Computed values

When a C atom (in C4H12NSi; bonded to N and 3 C) of the adsorbed product of the step O-H* + SiH2(NHtBu)2 → O-SiH2(NHtBu)* + tBuNH2 on α-cristobalite SiO2(101) with 4.9 single silanols per nm² (coverage 0.61 per nm²) is calculated with HSE06 ΔSCF on r²SCAN+rVV10 geometries (remark: not checked against measurements; the product may have lower forms), the core-level C 1s binding-energy shift (relative to C bonded to N and 3 C in gaseous SiH2(NHtBu)2) is 0.30 eV.